DFT results

| Compound | Symmetry | System | Functional | Cell volume per atom [Å³ per atom] |
|---|---|---|---|---|
| O3SnZn | P4/mbm, No. 127 | - | rigid-ion Morse (force field) | 12.0 |
| Nb3Pt4Si4Ta | Pm, No. 6 | - | PET-OMat-S (machine-learned potential) | 15.4 |
| HfS4Se4Ti2Zr | C2/m, No. 12 | at 3 GPa | SCAN+rVV10 | 20.8 |
| V2PdAuS4 | P312 | - | r²SCAN | 16.3 |